Calculated properties

formula  system  functional  remark  result
amorphous Al2O3 surface bearing 7.2 OH groups per nm²  reaction W(CO)6 → W(CO)5* + CO, 1.11 nm² cell  rev-vdW-DF2//r2SCAN+rVV10  not checked against measurements; one patch of a glass that a learned potential made; other bonds change too; the slab has a lower form  reaction energy from the separated reactants to the adsorbed products 0.10 eV; reaction energy to the fully separated products, referenced to the separated reactants 0.28 eV; product desorption energy 0.18 eV
CH3C(O)CHC(CH2)O* + O* → CH2C(O)CHC(CH2)O* + OH* on Ru(10-11)  -  r2SCAN+rVV10//rev-vdW-DF2  not checked against measurements  reaction energy at infinite separation of the adsorbed species -0.04 eV
the reaction WO(OH)* + H* → WO* + H2O* on Si-terminated tetragonal WSi2(112)  -  RPBE//rev-vdW-DF2  this method puts whole depositions too far uphill  reaction energy at infinite separation of the adsorbed species 1.06 eV
α-cristobalite SiO2(101) with 4.9 single silanols per nm²  etch step (*O)2SiF2 + HCl(g) + H2O(g) → (*O)SiClF2 + *OH + H2O(g) (HCl breaking the Si-O back bond, with H2O as the proton's relay; once the site has reacted with 1 HF), 1.63 nm² cell  HSE06-D3(BJ)//r2SCAN+rVV10  not checked against measurements  energy of the separated products relative to the separated reactants 0.30 eV; ΔE_rxn (separated reactants → separated products, most favourable site found) 0.02 eV; final-state energy before desorption, relative to the separated reactants -0.33 eV
a-SiCN:H with 39 at.% H (modeled as Si36N22C28H54)  reaction Si-CH3 + HF → Si-F + CH4 of one molecule with one Si-CH3 bond, at one 1.86 Å bond picked as typical, with the attacked Si bonded to 3 N and 1 C, and the leaving C to 3 H and 1 Si at angles of 109°, 112° and 113° to the bond  rev-vdW-DF2 on r2SCAN+rVV10 geometries  the same calculation in r2SCAN+rVV10 missed its lab check on reaction energies; the glass is a bond-switching model  reaction energy (relative to the gas-phase molecule and pristine glass, by-product in the gas phase, negative if exothermic) -1.52 eV
Mo(CO)5* → Mo(CO)4* + CO* on Mo(321)  -  r2SCAN+rVV10//rev-vdW-DF2  this method puts whole depositions too far uphill  reaction energy at infinite separation of the adsorbed species -1.30 eV
*CH3CH2C(O)CHCHCHCH → *CH3CHC(O)CHCHCHCH + *H over Ni(111)  -  rev-vdW-DF2  not checked against measurements; close to its periodic image, so may depend on the cell's size  reaction energy at infinite separation of the adsorbed species -0.18 eV
BH3* → BH2* + H* on Rh(111) already carrying 23.8 × 10¹⁴ B adatoms/cm²  1.01 nm² cell  RPBE//rev-vdW-DF2  not checked against measurements; the surface itself rearranges; the layer rearranges into a lower form than its reference; an adsorbed state may be short-lived; the layer has a lower arrangement that the search missed  reaction energy at infinite separation of the adsorbed species 0.04 eV
Si(100)-(2×1) passivated with one H per dimer atom (two per dimer)  etch step (*Ge)(*Si)(*SiH)SiH + F2(g) → (*Si)(*SiH)SiHF + *GeF (F2 breaking the Si-Ge back bond; Ge in place of one of the site's Si neighbours), 1.18 nm² cell  HSE06-D3(BJ)//r2SCAN+rVV10  not checked against measurements  energy of reaction, separated reactants to product -6.00 eV
otherwise clean 1 ML Ge/Si(001)-(2×1)  reaction C2H5* → H* + C2H4(g) (β-hydride elimination; the group's β H atom goes to a surface Ge atom that is two bonds from its site) at the two atoms of one dimer (Ge-C2H5 and Ge-H), 2.36 nm² cell  RPBE//r2SCAN+rVV10  not checked against measurements; a state with two lone dangling bonds may have a lower, spin-polarized form  reaction energy ΔE before by-product desorption, products adsorbed 1.35 eV
a-Si3N4 with 4.3 NH2/nm² and 4.3 NH/nm²  reaction N-H* + Ru(EtCp)(dmpd) → N-Ru(EtCp)* + Hdmpd (Ru(EtCp)(dmpd) = (2,4-dimethylpentadienyl)(ethylcyclopentadienyl)ruthenium) at a full inhibitor layer of acetylacetone (enol) (bound by Hacac + NH2* → C5H7O2* + NH3; 3.4 per nm²), less one molecule per cell,, 1.16 nm² cell  rev-vdW-DF2//r2SCAN+rVV10  not checked against measurements; its edge-sharing tetrahedra may be unusually reactive; one patch of a glass that a learned potential made; the separated products may be too high; the slab has a lower form  reaction energy to the fully separated products, referenced to the separated reactants 1.81 eV
AlHF* -> AlF* + H* on γ-TiAl(110) with Al termination  -  optB88-vdW//rev-vdW-DF2  this method puts whole depositions too far uphill  reaction energy at infinite separation of the adsorbed species -0.33 eV
surface reaction Al(C2H5)2* + ScI3* ⟶ Al(C2H5)2I* + ScI2* on the Al/Sc-terminated Al3Sc(111) slab  -  rev-vdW-DF2  this method puts whole depositions too far uphill; an adsorbate has partly split  reaction energy at infinite separation of the adsorbed species 0.69 eV
amorphous HfO2 surface bearing 6.7 OH groups per nm²  reaction InMe3 → InMe2* + Me* (InMe3 = trimethylindium), 1.19 nm² cell  ωB97M-V//r2SCAN+rVV10  not checked against measurements; one patch of a glass that a learned potential made  reaction energy from the separated reactants to the adsorbed products -0.99 eV
clean (111) facet of Cu  reaction PhCOOH → C7H5O2* + H* (by C-H scission; PhCOOH = benzoic acid), 0.88 nm² cell  rev-vdW-DF2//r2SCAN+rVV10  not checked against measurements  reaction energy from the separated reactants to the adsorbed products 0.43 eV
elementary step Ta(NH)F2* → TaNF2* + H* on the N-terminated (10-11) surface of ε-phase TaN  -  RPBE//rev-vdW-DF2  this method puts whole depositions too far uphill  reaction energy at infinite separation of the adsorbed species -0.67 eV
the reaction Ru(C2H5)Cl(CO)3* + H* → RuCl(CO)3* + C2H6* on Al-terminated RuAl(100)  -  optB88-vdW//rev-vdW-DF2  this method puts whole depositions too far uphill  reaction energy at infinite separation of the adsorbed species -0.69 eV
the reaction Al(CH3CH(CH2)CH3)2(N(CH3)2)* → Al(CH3CH(CH2)CH3)(N(CH3)2)* + CH3CH(CH2)CH3* on Al-terminated Al3Ti(110)  -  r2SCAN+rVV10//rev-vdW-DF2  this method puts whole depositions too far uphill  reaction energy at infinite separation of the adsorbed species -0.30 eV
elementary step CH2C* + * → CHC* + H* on Mo5Si3(110) with Si termination  -  r2SCAN+rVV10//rev-vdW-DF2  not checked against measurements  reaction energy at infinite separation of the adsorbed species 0.34 eV
OH-terminated disordered RuO2 layer on Ru(0001) at 3.8 OH/nm², modelling native ruthenium oxide  reaction BuPO3H2 → O2P(OH)Bu* + H* (by O-H scission; BuPO3H2 = butylphosphonic acid), 1.57 nm² cell  RPBE//r2SCAN+rVV10  not checked against measurements; its electronic state is in doubt; one patch of a glass that a learned potential made  reaction energy from the separated reactants to the adsorbed products 0.35 eV
the reaction IrCp(CO)2* → Ir(cyclo[CCHCHCHCH])(CO)2* + H* on Ir(211)  -  rev-vdW-DF2  this method puts whole depositions too far uphill; a pose with a barely broken bond is lower  reaction energy at infinite separation of the adsorbed species -0.75 eV
the reaction CH2OH* → HCHO* + H* on Ni/Si-terminated NiSi(010) (axes b < a < c)  -  RPBE//rev-vdW-DF2  not checked against measurements  reaction energy at infinite separation of the adsorbed species -0.84 eV
otherwise clean (001) surface of GaAs in the β2(2×4) structure  reaction Ga(CH3)2* → GaCH3* + CH3* (decomposition of an adsorbed fragment; the group's CH3 moves to a surface Ga atom that is two bonds from its site, and its Ga atom bonds to a surface As atom that is bonded to its site) at a threefold atom at the trench's edge and the dimer atom that it bears (Ga-CH3 and As-Ga(CH3)2), 2.55 nm² cell  ωB97M-V//r2SCAN+rVV10  not checked against measurements; the surface rearranged as it relaxed  energy change of the reaction 0.40 eV; reaction energy to the product, at the best site found -0.12 eV
HCO* → CO* + H* on Al/Ir-terminated IrAl(110)  -  rev-vdW-DF2  not checked against measurements  reaction energy at infinite separation of the adsorbed species -1.11 eV
elementary step SiCl3N(CH3)2* + * → SiCl2N(CH3)2* + Cl* on NbSi2(10-12) with Si termination  -  optB88-vdW//rev-vdW-DF2  not checked against measurements  reaction energy at infinite separation of the adsorbed species -1.38 eV
elementary step SiH3Br* + * → SiH2Br* + H* on C54-TiSi2(111) with Si termination  -  optB88-vdW//rev-vdW-DF2  not checked against measurements; a pose with a barely broken bond is lower  reaction energy at infinite separation of the adsorbed species -0.50 eV
the reaction CH3NCH2* → CH2NCH2* + H* on Hf/N-terminated HfN(100)  -  r2SCAN+rVV10//rev-vdW-DF2  not checked against measurements; the program warned about an electronic state  reaction energy at infinite separation of the adsorbed species 0.32 eV
reaction Mo(CH3C(CH2)(CH3)N)((CH3)3CN)(N(CH3)2)2* → Mo((CH3)3CN)(N(CH3)2)2* + CH3C(CH2)(CH3)N* on Si-terminated hexagonal MoSi2(10-11)  -  optB88-vdW//rev-vdW-DF2  this method puts whole depositions too far uphill  reaction energy at infinite separation of the adsorbed species -0.60 eV
pristine (100) surface of TiN  reaction MoO2Cl2 → MoO2Cl2* (between the inhibitors) at a full inhibitor layer of benzotriazole (bound by benzotriazole → C6H4N3* + ½ H2; 5.0 per nm²), less one molecule per cell,, 1.78 nm² cell  optB88-vdW//r2SCAN+rVV10  not checked against measurements  reaction energy from the separated reactants to the adsorbed products -1.77 eV
the reaction HCl* + O* → OH* + Cl* on Mo/N-terminated β-Mo2N(001)  -  optB88-vdW//rev-vdW-DF2  not checked against measurements  reaction energy at infinite separation of the adsorbed species -1.63 eV
clean (110) facet of W  reaction Hf(NMe2)4 → C8H23HfN4* + H* (by C-H scission; Hf(NMe2)4 = tetrakis(dimethylamido)hafnium) at a full inhibitor layer of butyl(dimethylamino)dimethylsilane (bound by SiMe2(nBu)(NMe2) → SiC8H20N* + ½ H2; 2.0 per nm²), less one molecule per cell,, 1.48 nm² cell  optB88-vdW//r2SCAN+rVV10  not checked against measurements; other bonds change too  reaction energy from the separated reactants to the adsorbed products -1.42 eV
NH* + O* → OH* + N* on an Si-terminated TaSi2(10-12) slab  -  rev-vdW-DF2  not checked against measurements; the surface itself rearranges  reaction energy at infinite separation of the adsorbed species 0.95 eV